## half-Heusler MgCuSb [F-43m]
PBEsol results
formation energy: -0.3 eV per atom

## trigonal Al3 As2 Bi2 Ga1 [P3m1]
r2SCAN results
formation energy: -0.2 eV per atom

## cubic C1 Hf3 Zr1 [Pm-3m]
PBEsol results
formation energy: -0.3 eV per atom

## cubic Ga2 O1 Ti6 [Fm-3m]
PBEsol results
formation energy: -0.9 eV per atom

## MgCdSi2Sb2P2 [C2]
r2SCAN+rVV10 results
formation energy: -0.2 eV per atom

## hexagonal C2 S1 Sb1 Zr4 [P-6m2]
r2SCAN results
formation energy: -1.3 eV per atom

## monoclinic Al1 Bi1 S2 [P2/c]
r2SCAN results
formation energy: -0.9 eV per atom

## orthorhombic Mo1 P4 Ta2 Zr1 [Pmm2]
HSE06 results
remark: doubtful: it includes the strain energy of another functional's geometry
formation energy: -1.1 eV per atom